Relaxed structures from a DFT study of interstitial O in HfO2 (Pca21)

They can include metastable forms and reference structures, such as a clean host or a free molecule. Learned potentials proposed many of the starting structures, and made any amorphous part.

A periodic cell (Hf48O97, charge -2), relaxed in HSE06:
145
Lattice="-5.2461 -10.0602 5.0588 -5.2461 5.0301 -10.1176 5.2461 -5.0301 -10.1176" pbc="T T T"
Hf -0.182 -1.179 -17.704
O -1.42 -4.829 -16.427
O -1.412 0.19 -16.438
O -0.702 -2.169 -15.878
Hf -2.481 -6.181 -15.171
Hf 0.17 -3.867 -15.179
Hf -2.47 -1.183 -15.175
O -3.795 -5.18 -13.891
O -1.194 -4.846 -13.916
O -3.83 -0.185 -13.932
O -1.211 0.189 -13.913
O -4.537 -7.907 -13.388
O -1.924 -7.195 -13.359
O 0.696 -2.867 -13.361
O -1.926 -2.16 -13.356
O -4.567 -2.856 -13.207
Hf -2.795 -8.896 -12.664
Hf -0.155 -6.222 -12.666
Hf -0.168 -1.167 -12.651
Hf -2.798 1.161 -12.655
Hf -5.37 -6.239 -12.621
Hf -2.775 -3.855 -12.634
Hf 2.453 -3.857 -12.64
O -4.035 -10.257 -11.392
O -1.428 -9.874 -11.388
O -4.002 -5.225 -11.374
O 1.213 -5.22 -11.396
O 3.824 -4.85 -11.38
O -1.381 -4.84 -11.405
O -4.006 -0.202 -11.39
O -1.398 0.202 -11.38
O -3.353 -7.882 -10.882
O -0.708 -7.199 -10.865
O -5.974 -7.186 -10.82
O -3.259 -2.902 -10.768
O 1.918 -2.861 -10.842
O -0.695 -2.15 -10.84
O -3.328 2.166 -10.834
O -5.748 -2.034 -10.509
Hf -2.455 -6.197 -10.154
Hf -2.441 -11.241 -10.119
Hf -5.087 -8.891 -10.134
Hf 0.168 -8.874 -10.113
Hf 2.795 -6.223 -10.107
Hf -5.041 -3.86 -10.072
Hf 0.18 -3.841 -10.142
Hf -2.447 -1.168 -10.108
Hf -5.064 1.18 -10.092
O -3.84 -10.251 -8.872
O -1.215 -9.873 -8.853
O -3.831 -5.223 -8.86
O 1.414 -5.189 -8.881
O -1.231 -4.809 -8.893
O -6.465 -4.85 -8.849
O 4.033 -4.844 -8.847
O -3.831 -0.181 -8.85
O -6.483 0.211 -8.822
O -1.201 0.205 -8.848
O -4.559 -7.886 -8.377
O 0.739 -7.859 -8.369
O -1.917 -7.206 -8.4
O -1.929 -12.236 -8.327
O -7.185 -7.197 -8.304
O 3.306 -7.193 -8.262
O 0.701 -2.842 -8.32
O -1.915 -2.137 -8.284
O -4.536 2.165 -8.262
O -4.542 -2.894 -8.216
O -7.194 -2.147 -8.214
Hf -0.159 -6.173 -7.677
Hf -2.8 -8.878 -7.619
Hf 2.409 -8.906 -7.556
Hf -5.418 -6.224 -7.58
Hf -8.064 -3.852 -7.593
Hf 2.445 -3.861 -7.573
Hf -2.786 -3.843 -7.593
Hf -5.442 -1.179 -7.593
Hf -0.137 -1.146 -7.581
Hf -2.785 1.169 -7.574
Hf -0.176 -11.22 -7.549
O -4.039 -5.195 -6.36
O -4.041 -10.246 -6.336
O 1.174 -10.231 -6.303
O -1.466 -9.862 -6.309
O -9.275 -5.224 -6.32
O 1.205 -5.214 -6.346
O -6.664 -4.837 -6.33
O -1.394 -4.82 -6.348
O -4.032 -0.195 -6.327
O -1.406 0.182 -6.311
O -3.45 -7.813 -5.963
O -0.688 -7.19 -6.034
O -0.729 -12.254 -5.785
O -5.971 -7.195 -5.766
O -8.571 -2.869 -5.751
O -3.304 -2.875 -5.757
O 1.908 -2.857 -5.753
O -0.682 -2.165 -5.765
O -3.314 2.158 -5.762
O 1.872 -7.887 -5.714
O -5.939 -2.146 -5.744
Hf 0.159 -13.926 -5.073
Hf -5.05 -8.891 -5.06
Hf -2.419 -6.25 -5.149
Hf -7.703 -6.202 -5.065
Hf -5.068 -3.854 -5.078
Hf -2.45 -11.231 -5.009
Hf 0.168 -3.881 -5.044
Hf -2.441 -1.197 -5.047
Hf 0.008 -8.768 -4.935
O -1.71 -7.795 -4.01
O -3.813 -10.194 -3.8
O -1.101 -10.109 -3.814
O -3.838 -5.261 -3.843
O -9.089 -5.233 -3.797
O -1.226 -4.962 -3.807
O -6.465 -4.831 -3.805
O -3.829 -0.197 -3.798
O -1.233 0.15 -3.767
O -4.529 -2.889 -3.258
O -1.926 -12.276 -3.209
O -4.515 -7.859 -3.236
O -7.162 -7.194 -3.238
O 0.677 -2.903 -3.216
O -1.907 -2.23 -3.244
Hf -5.415 -6.178 -2.54
Hf -2.789 -3.939 -2.531
Hf -0.175 -1.203 -2.502
Hf -2.747 -8.687 -2.439
Hf -0.252 -6.218 -2.392
O -2.225 -6.726 -2.045
O -4.014 -10.231 -1.268
O -1.356 -9.79 -1.268
O -4.083 -5.164 -1.262
O -1.311 -4.64 -1.21
O -5.926 -7.202 -0.724
O -3.325 -2.847 -0.745
O -0.661 -2.101 -0.633
O -3.313 -8.036 -0.39
Hf -2.458 -11.194 -0.015
Hf -2.418 -6.219 -0.024
Hf -5.098 -8.902 0.054
O -3.869 -10.303 1.287
O -3.855 -5.231 1.262
O -4.614 -7.939 1.921

A periodic cell (Hf48O97, charge +2), relaxed in HSE06:
145
Lattice="-5.2461 -10.0602 5.0588 -5.2461 5.0301 -10.1176 5.2461 -5.0301 -10.1176" pbc="T T T"
Hf -0.043 -1.127 -17.855
O -1.377 -0.023 -16.457
O -1.404 -4.797 -16.368
O 0.398 -2.434 -16.168
Hf -2.47 -6.227 -15.167
Hf -2.659 -1.034 -15.192
Hf 0.129 -4.049 -14.959
O -1.105 -2.262 -14.498
O -3.884 -5.268 -13.902
O -3.916 -0.168 -13.897
O -1.289 0.222 -13.914
O -1.283 -4.886 -13.804
O -4.54 -7.9 -13.374
O -4.512 -2.869 -13.362
O -1.919 -7.199 -13.342
O -1.964 -2.204 -13.344
O 0.757 -2.947 -13.208
Hf -0.129 -1.156 -12.656
Hf -2.786 -8.869 -12.646
Hf -5.458 -6.235 -12.65
Hf -2.886 -4.021 -12.569
Hf 2.495 -3.844 -12.59
Hf -2.791 1.195 -12.648
Hf -0.167 -6.269 -12.548
O -3.992 -10.195 -11.419
O -1.357 -9.822 -11.383
O -4.067 -5.257 -11.358
O 3.858 -4.858 -11.364
O -4.017 -0.215 -11.398
O -1.39 0.161 -11.406
O 1.232 -5.235 -11.345
O -1.43 -4.876 -11.328
O -5.993 -7.268 -10.873
O -3.342 -2.881 -10.86
O -0.7 -2.186 -10.859
O -3.309 2.156 -10.879
O -3.325 -7.893 -10.81
O -0.697 -7.204 -10.772
O 1.956 -2.88 -10.774
O -5.97 -2.186 -10.829
Hf -5.068 1.157 -10.151
Hf -2.376 -11.09 -10.087
Hf -5.088 -8.9 -10.115
Hf 0.226 -8.887 -10.107
Hf -2.46 -6.227 -10.055
Hf 2.809 -6.207 -10.088
Hf -5.101 -3.854 -10.087
Hf 0.18 -3.858 -10.102
Hf -2.445 -1.203 -10.143
O -3.863 -10.263 -8.859
O -6.474 -4.84 -8.853
O 4.041 -4.804 -8.869
O -3.843 -0.221 -8.874
O -1.231 0.182 -8.881
O -1.214 -9.835 -8.847
O -3.844 -5.209 -8.84
O 1.432 -5.227 -8.822
O -1.203 -4.841 -8.826
O -6.447 0.198 -8.827
O -4.433 2.21 -8.478
O -1.916 -12.206 -8.324
O -4.546 -7.895 -8.318
O 0.743 -7.874 -8.306
O -7.167 -7.173 -8.301
O -1.921 -7.19 -8.259
O -4.55 -2.852 -8.297
O 0.718 -2.866 -8.289
O -7.159 -2.159 -8.279
O -1.913 -2.172 -8.321
O 3.424 -7.203 -8.244
Hf -2.775 1.119 -7.699
Hf -0.158 -11.227 -7.573
Hf -2.804 -8.872 -7.562
Hf 2.469 -8.878 -7.575
Hf -5.416 -6.196 -7.583
Hf -0.175 -6.203 -7.582
Hf -8.043 -3.866 -7.598
Hf 2.462 -3.854 -7.585
Hf -2.797 -3.849 -7.573
Hf -5.41 -1.162 -7.562
Hf -0.168 -1.172 -7.605
O -4.025 -10.26 -6.338
O 1.228 -10.223 -6.308
O -1.402 -9.859 -6.325
O -9.268 -5.218 -6.34
O -4.034 -5.217 -6.314
O 1.16 -5.163 -6.33
O -6.647 -4.829 -6.323
O -1.427 -4.829 -6.304
O -4.006 -0.145 -6.314
O -1.429 0.23 -6.339
O -3.448 2.328 -5.898
O -0.702 -12.218 -5.792
O -3.331 -7.899 -5.775
O 1.937 -7.832 -5.794
O -5.945 -7.203 -5.793
O -0.694 -7.185 -5.759
O -8.572 -2.855 -5.791
O 1.93 -2.903 -5.751
O -3.339 -2.849 -5.772
O -0.712 -2.135 -5.796
O -5.94 -2.131 -5.735
Hf 0.177 -13.899 -5.087
Hf -2.452 -11.221 -5.054
Hf -5.076 -8.883 -5.062
Hf -7.684 -6.222 -5.078
Hf -2.461 -6.199 -5.05
Hf -2.447 -1.168 -5.068
Hf 0.165 -8.877 -5.048
Hf -5.08 -3.859 -5.046
Hf 0.106 -3.812 -5.042
O -3.852 -10.251 -3.805
O -1.226 -9.867 -3.795
O -9.067 -5.196 -3.836
O -3.849 -5.226 -3.79
O -6.467 -4.85 -3.794
O -1.24 -4.846 -3.78
O -3.841 -0.239 -3.756
O -1.232 0.195 -3.795
O -7.138 -7.216 -3.278
O 0.701 -2.846 -3.257
O -1.911 -2.186 -3.273
O -1.931 -12.225 -3.25
O -4.545 -7.9 -3.25
O -1.921 -7.214 -3.246
O -4.553 -2.891 -3.206
Hf -2.804 -8.895 -2.519
Hf -5.416 -6.206 -2.536
Hf -0.201 -6.224 -2.512
Hf -2.787 -3.868 -2.526
Hf -0.176 -1.172 -2.528
O -4.046 -10.258 -1.27
O -1.422 -9.895 -1.256
O -4.018 -5.242 -1.253
O -1.409 -4.858 -1.255
O -3.357 -7.887 -0.714
O -6.048 -7.212 -0.726
O -3.308 -2.863 -0.708
O -0.705 -2.175 -0.723
Hf -2.473 -11.243 0.009
Hf -5.088 -8.885 0
Hf -2.455 -6.211 0.022
O -3.856 -10.242 1.249
O -3.836 -5.216 1.281
O -4.546 -7.884 1.808

A periodic cell (Hf48O97, charge +1, net moment 1 μB), relaxed in HSE06:
145
Lattice="-5.2461 -10.0602 5.0588 -5.2461 5.0301 -10.1176 5.2461 -5.0301 -10.1176" pbc="T T T"
Hf -0.036 -1.126 -17.864
O -1.374 -0.031 -16.451
O -1.403 -4.799 -16.374
O 0.513 -2.536 -16.307
Hf -2.479 -6.207 -15.159
Hf -2.601 -1.103 -15.106
Hf 0.123 -4.016 -14.957
O -0.881 -2.159 -14.718
O -3.878 -5.237 -13.902
O -3.934 -0.17 -13.9
O -1.301 0.276 -13.918
O -1.292 -4.861 -13.814
O -4.538 -7.888 -13.376
O -4.578 -2.884 -13.352
O -1.919 -7.19 -13.345
O 0.743 -2.982 -13.165
O -2.13 -2.052 -13.064
Hf -0.219 -1.212 -12.704
Hf -2.798 1.186 -12.661
Hf -2.783 -8.86 -12.647
Hf -5.448 -6.217 -12.648
Hf -0.175 -6.247 -12.559
Hf -2.864 -3.913 -12.571
Hf 2.496 -3.852 -12.587
O -3.989 -10.212 -11.424
O -1.359 -9.816 -11.382
O -4.065 -5.239 -11.362
O 3.862 -4.86 -11.366
O -4.023 -0.217 -11.401
O -1.387 0.185 -11.402
O 1.242 -5.252 -11.343
O -1.422 -4.857 -11.335
O -5.988 -7.261 -10.869
O -3.312 2.162 -10.908
O -3.326 -7.892 -10.815
O -0.698 -7.196 -10.78
O -3.351 -2.914 -10.764
O 1.971 -2.905 -10.757
O -5.969 -2.18 -10.824
O -0.675 -2.172 -10.801
Hf -2.44 -1.208 -10.169
Hf -5.067 1.154 -10.163
Hf -2.377 -11.083 -10.088
Hf -5.094 -8.909 -10.122
Hf 0.221 -8.879 -10.108
Hf -2.465 -6.211 -10.067
Hf 2.811 -6.209 -10.091
Hf -5.108 -3.86 -10.084
Hf 0.187 -3.863 -10.096
O -3.874 -10.268 -8.875
O 4.047 -4.81 -8.872
O -3.849 -0.229 -8.883
O -1.235 0.176 -8.886
O -1.216 -9.837 -8.848
O -3.852 -5.219 -8.834
O 1.436 -5.237 -8.818
O -6.482 -4.841 -8.846
O -1.207 -4.843 -8.829
O -6.447 0.2 -8.831
O -4.399 2.242 -8.554
O -1.927 -12.21 -8.325
O -4.553 -7.896 -8.32
O 0.743 -7.876 -8.296
O -7.179 -7.163 -8.295
O -1.924 -7.198 -8.266
O -4.573 -2.869 -8.261
O 0.714 -2.886 -8.269
O -7.168 -2.156 -8.278
O -1.928 -2.163 -8.303
O 3.437 -7.213 -8.242
Hf -2.765 1.102 -7.715
Hf -0.164 -11.228 -7.577
Hf -2.824 -8.886 -7.568
Hf 2.468 -8.88 -7.571
Hf -5.423 -6.203 -7.58
Hf -0.176 -6.203 -7.572
Hf -8.045 -3.865 -7.594
Hf 2.472 -3.876 -7.563
Hf -2.806 -3.847 -7.576
Hf -5.411 -1.162 -7.557
Hf -0.172 -1.187 -7.605
O -4.036 -10.28 -6.356
O 1.223 -10.236 -6.315
O -1.407 -9.863 -6.328
O -9.275 -5.215 -6.34
O -4.039 -5.219 -6.31
O 1.181 -5.193 -6.314
O -6.655 -4.831 -6.316
O -1.428 -4.834 -6.311
O -3.996 -0.149 -6.32
O -1.418 0.227 -6.346
O -3.349 2.298 -5.919
O -0.706 -12.219 -5.797
O -3.338 -7.906 -5.78
O 1.943 -7.866 -5.766
O -5.945 -7.202 -5.785
O -0.701 -7.188 -5.754
O -3.338 -2.857 -5.759
O 1.931 -2.902 -5.751
O -8.572 -2.85 -5.787
O -0.712 -2.142 -5.79
O -5.944 -2.127 -5.727
Hf 0.178 -13.892 -5.088
Hf -2.466 -11.229 -5.058
Hf -5.08 -8.91 -5.087
Hf -7.691 -6.236 -5.073
Hf -2.47 -6.203 -5.054
Hf 0.121 -3.837 -5.056
Hf -2.449 -1.168 -5.073
Hf 0.158 -8.887 -5.048
Hf -5.088 -3.856 -5.045
O -3.862 -10.261 -3.809
O -1.241 -9.874 -3.799
O -9.063 -5.179 -3.837
O -3.855 -5.225 -3.79
O -6.469 -4.85 -3.789
O -1.253 -4.84 -3.789
O -3.847 -0.237 -3.762
O -1.233 0.195 -3.801
O -4.55 -7.909 -3.252
O -7.132 -7.219 -3.277
O 0.693 -2.847 -3.27
O -1.924 -2.175 -3.264
O -1.931 -12.233 -3.242
O -1.944 -7.204 -3.243
O -4.561 -2.886 -3.2
Hf -2.813 -8.897 -2.527
Hf -5.412 -6.213 -2.539
Hf -0.209 -6.217 -2.521
Hf -2.794 -3.863 -2.53
Hf -0.176 -1.176 -2.534
O -4.045 -10.261 -1.273
O -1.426 -9.891 -1.256
O -4.022 -5.237 -1.254
O -1.418 -4.858 -1.262
O -3.354 -7.889 -0.715
O -6.025 -7.199 -0.715
O -3.307 -2.869 -0.697
O -0.713 -2.18 -0.738
Hf -2.473 -11.246 0.008
Hf -5.087 -8.886 -0.005
Hf -2.455 -6.211 0.02
O -3.858 -10.239 1.247
O -3.839 -5.214 1.278
O -4.551 -7.886 1.81

A periodic cell (Hf48O97, charge +2), relaxed in HSE06:
145
Lattice="-5.2461 -10.0602 5.0588 -5.2461 5.0301 -10.1176 5.2461 -5.0301 -10.1176" pbc="T T T"
Hf -0.176 -1.193 -17.693
O -1.362 -4.879 -16.436
O -1.414 0.181 -16.448
O -0.706 -2.166 -15.881
O -3.302 -2.91 -15.848
O -3.145 -7.898 -15.17
Hf 0.213 -3.826 -15.179
Hf -2.464 -1.167 -15.168
Hf -2.488 -5.884 -14.952
O -1.203 -4.743 -13.871
O -3.853 -0.17 -13.924
O -1.222 0.197 -13.925
O -3.893 -5.12 -13.81
O -4.547 -2.81 -13.359
O 0.726 -2.836 -13.371
O -4.587 -7.915 -13.318
O -1.932 -2.121 -13.329
O -1.933 -7.05 -13.192
Hf -2.809 -8.851 -12.656
Hf -0.163 -1.151 -12.651
Hf -2.804 1.18 -12.661
Hf -5.445 -6.199 -12.61
Hf -0.15 -6.207 -12.581
Hf 2.45 -3.844 -12.64
Hf -2.807 -3.753 -12.54
O -4.018 -10.251 -11.4
O -1.412 -9.854 -11.387
O 1.222 -5.198 -11.364
O -1.408 -4.814 -11.356
O 3.822 -4.847 -11.37
O -4.024 -0.162 -11.386
O -1.397 0.227 -11.387
O -4.057 -5.191 -11.343
O -5.953 -2.153 -10.885
O -3.354 2.224 -10.864
O -3.33 -7.891 -10.829
O -5.965 -7.219 -10.838
O -0.672 -7.173 -10.768
O 1.932 -2.855 -10.828
O -3.345 -2.826 -10.788
O -0.714 -2.153 -10.842
Hf -2.448 -11.216 -10.116
Hf -5.071 -8.909 -10.131
Hf 0.166 -8.894 -10.099
Hf -2.463 -6.197 -10.113
Hf 2.761 -6.213 -10.11
Hf -5.096 -3.826 -10.11
Hf 0.159 -3.84 -10.107
Hf -2.431 -1.133 -10.121
Hf -5.083 1.206 -10.139
O -3.834 -10.255 -8.865
O -1.212 -9.88 -8.854
O 1.383 -5.228 -8.851
O -6.453 -4.909 -8.921
O -3.858 -0.185 -8.869
O -6.473 0.196 -8.876
O -1.23 0.2 -8.852
O -3.847 -5.211 -8.838
O 3.987 -4.863 -8.843
O -1.234 -4.825 -8.847
O -7.063 -2.245 -8.456
O -1.878 -12.24 -8.309
O -4.542 -7.922 -8.308
O 0.709 -7.91 -8.278
O -7.176 -7.195 -8.316
O -1.929 -7.197 -8.296
O 3.318 -7.215 -8.302
O -4.551 -2.858 -8.294
O 0.688 -2.864 -8.301
O -1.94 -2.156 -8.312
O -4.558 2.141 -8.292
Hf -7.961 -3.998 -7.832
Hf -5.385 -1.106 -7.701
Hf -0.154 -11.248 -7.586
Hf -2.784 -8.901 -7.587
Hf 2.448 -8.889 -7.568
Hf -5.4 -6.254 -7.602
Hf -0.184 -6.197 -7.607
Hf -2.8 -3.852 -7.595
Hf 2.425 -3.872 -7.585
Hf -0.192 -1.179 -7.588
Hf -2.791 1.185 -7.589
O -9.243 -5.037 -6.371
O -6.633 -4.857 -6.384
O -4.021 -10.254 -6.332
O 1.226 -10.276 -6.256
O -1.39 -9.889 -6.327
O -3.992 -5.279 -6.326
O 1.206 -5.246 -6.325
O -1.416 -4.832 -6.323
O -4.055 -0.225 -6.328
O -1.428 0.19 -6.315
O -7.616 -2.562 -6.192
O -0.627 -12.254 -5.77
O -3.318 -7.917 -5.77
O -5.942 -7.178 -5.76
O -0.701 -7.189 -5.784
O 1.882 -2.888 -5.795
O -3.473 -2.834 -5.782
O -6.244 -2.35 -5.803
O -0.763 -2.189 -5.786
O -3.316 2.167 -5.784
Hf -2.448 -11.23 -5.051
Hf -5.07 -8.885 -5.06
Hf -7.708 -6.181 -5.071
Hf -2.434 -6.233 -5.067
Hf 0.143 -3.87 -5.062
Hf 0.067 -13.982 -5.004
Hf 0.136 -8.855 -5.037
Hf -5.015 -4.03 -5.03
Hf -2.471 -1.179 -5.049
O -3.846 -10.256 -3.811
O -1.226 -9.875 -3.795
O -9.134 -5.253 -3.81
O -3.861 -5.25 -3.795
O -6.494 -4.827 -3.799
O -1.252 -4.83 -3.801
O -3.847 -0.18 -3.79
O -1.216 0.189 -3.787
O -7.185 -7.189 -3.257
O -1.925 -7.2 -3.257
O -4.573 -2.864 -3.285
O -1.929 -12.239 -3.245
O -4.559 -7.897 -3.236
O 0.678 -2.862 -3.245
O -1.932 -2.157 -3.234
Hf -2.81 -8.889 -2.537
Hf -5.443 -6.219 -2.509
Hf -0.182 -6.169 -2.535
Hf -2.809 -3.849 -2.525
Hf -0.178 -1.167 -2.523
O -4.059 -10.254 -1.288
O -1.437 -9.886 -1.28
O -4.038 -5.221 -1.267
O -1.411 -4.808 -1.271
O -3.336 -7.916 -0.705
O -5.954 -7.198 -0.719
O -3.338 -2.859 -0.735
O -0.694 -2.122 -0.702
Hf -2.465 -11.293 -0.059
Hf -5.099 -8.897 -0.013
Hf -2.457 -6.209 -0.028
O -3.868 -10.324 1.194
O -3.827 -5.237 1.288
O -4.458 -7.909 1.846

A periodic cell (Hf48O97), relaxed in HSE06:
145
Lattice="-5.2461 -10.0602 5.0588 -5.2461 5.0301 -10.1176 5.2461 -5.0301 -10.1176" pbc="T T T"
Hf -0.171 -1.194 -17.674
O -1.379 -4.808 -16.446
O -1.405 0.19 -16.432
O -0.69 -2.155 -15.86
O -3.349 -7.934 -15.17
Hf 0.201 -3.847 -15.178
Hf -2.451 -1.16 -15.156
Hf -2.393 -6.099 -15.08
O -3.849 -5.213 -13.875
O -1.203 -4.802 -13.896
O -3.843 -0.176 -13.909
O -1.208 0.202 -13.905
O 0.718 -2.851 -13.359
O -4.534 -2.847 -13.354
O -1.922 -2.149 -13.336
O -4.646 -7.995 -13.166
O -1.926 -7.124 -13.217
Hf -2.816 -8.878 -12.635
Hf -5.419 -6.206 -12.623
Hf -0.155 -6.205 -12.609
Hf 2.456 -3.851 -12.645
Hf -2.797 -3.835 -12.614
Hf -0.166 -1.163 -12.643
Hf -2.802 1.19 -12.64
O -4.008 -10.27 -11.371
O -1.403 -9.859 -11.384
O -4.031 -5.212 -11.364
O 1.218 -5.212 -11.368
O 3.81 -4.856 -11.365
O -1.399 -4.822 -11.367
O -4.029 -0.172 -11.377
O -1.41 0.213 -11.379
O -5.939 -2.17 -10.886
O -3.301 -7.912 -10.787
O -5.945 -7.194 -10.802
O -0.667 -7.18 -10.782
O -3.323 -2.852 -10.819
O 1.93 -2.86 -10.83
O -0.696 -2.151 -10.827
O -3.35 2.216 -10.845
Hf -2.429 -11.23 -10.103
Hf -5.062 -8.895 -10.121
Hf 0.173 -8.901 -10.103
Hf -2.443 -6.205 -10.11
Hf 2.764 -6.231 -10.104
Hf -5.071 -3.838 -10.117
Hf 0.167 -3.849 -10.111
Hf -2.448 -1.156 -10.115
Hf -5.083 1.177 -10.104
O -3.824 -10.251 -8.851
O -6.445 -4.884 -8.903
O -3.838 -0.188 -8.853
O -6.461 0.172 -8.855
O -1.218 0.2 -8.857
O -1.179 -9.9 -8.842
O -3.831 -5.22 -8.85
O 1.392 -5.223 -8.848
O 3.973 -4.874 -8.82
O -1.218 -4.836 -8.847
O -7.084 -2.241 -8.439
O -1.888 -12.235 -8.288
O -4.545 -7.903 -8.294
O 0.715 -7.888 -8.31
O -7.181 -7.184 -8.296
O -1.918 -7.202 -8.296
O 3.329 -7.211 -8.296
O -4.535 -2.865 -8.293
O 0.701 -2.864 -8.301
O -1.921 -2.165 -8.312
O -4.556 2.142 -8.274
Hf -8.002 -3.942 -7.779
Hf -0.1 -11.281 -7.561
Hf -2.777 -8.901 -7.583
Hf 2.444 -8.884 -7.567
Hf -5.404 -6.22 -7.592
Hf -0.174 -6.205 -7.591
Hf -2.791 -3.857 -7.587
Hf 2.434 -3.867 -7.575
Hf -5.422 -1.174 -7.58
Hf -0.176 -1.175 -7.6
Hf -2.788 1.182 -7.591
O -9.288 -5.075 -6.355
O -6.679 -4.794 -6.365
O -8.462 -2.455 -6.393
O -4.034 -10.242 -6.329
O 1.186 -10.149 -6.299
O -1.414 -9.895 -6.323
O -4.04 -5.214 -6.329
O 1.206 -5.219 -6.32
O -1.411 -4.84 -6.323
O -4.015 -0.194 -6.326
O -1.411 0.178 -6.335
O -0.652 -12.253 -5.755
O -3.332 -7.889 -5.783
O 1.928 -7.864 -5.755
O -5.958 -7.166 -5.774
O -0.714 -7.194 -5.786
O -3.322 -2.867 -5.765
O 1.913 -2.883 -5.772
O -0.705 -2.167 -5.781
O -3.31 2.165 -5.766
O -5.932 -2.127 -5.715
Hf -2.45 -11.229 -5.058
Hf -5.08 -8.871 -5.067
Hf -7.714 -6.158 -5.075
Hf -2.464 -6.199 -5.064
Hf 0.155 -3.856 -5.054
Hf -5.082 -3.843 -5.065
Hf -2.453 -1.173 -5.053
Hf 0.049 -13.98 -4.972
Hf 0.155 -8.86 -5.041
O -3.844 -10.246 -3.82
O -1.218 -9.878 -3.8
O -9.139 -5.271 -3.79
O -3.857 -5.217 -3.803
O -6.491 -4.813 -3.809
O -1.233 -4.834 -3.8
O -3.837 -0.186 -3.79
O -1.214 0.189 -3.795
O -4.546 -7.886 -3.259
O -7.178 -7.184 -3.276
O -1.913 -7.197 -3.27
O -1.929 -12.235 -3.246
O -4.55 -2.865 -3.236
O 0.683 -2.865 -3.236
O -1.922 -2.162 -3.233
Hf -2.79 -8.889 -2.55
Hf -5.432 -6.194 -2.547
Hf -0.17 -6.187 -2.535
Hf -2.803 -3.862 -2.534
Hf -0.177 -1.167 -2.52
O -4.022 -10.264 -1.305
O -1.407 -9.879 -1.285
O -4.034 -5.23 -1.27
O -1.404 -4.83 -1.269
O -3.319 -7.91 -0.754
O -5.965 -7.209 -0.767
O -3.321 -2.879 -0.722
O -0.694 -2.143 -0.693
Hf -5.089 -8.897 -0.054
Hf -2.448 -11.266 -0.039
Hf -2.444 -6.215 -0.019
O -3.864 -10.315 1.204
O -3.81 -5.236 1.28
O -4.529 -7.903 1.67
